First-principles data

When Ca on Be's site in wurtzite BeO in P63mc is calculated with DFT-HSE06, the d<sub>NN</sub>(Ca–O) at q = +1 is 2.04 angstrom, the Ca displacement from the ideal lattice site, charge state +1 is 0.16 angstrom, the d<sub>NN</sub>(Ca–O) at q = 0 is 2.02 angstrom, the Ca displacement from the ideal lattice site, charge state 0 is 0.04 angstrom, the d<sub>NN</sub>(Ca–O) at q = -2 is 2.05 angstrom and the Ca displacement from the ideal lattice site, charge state -2 is 0.15 angstrom.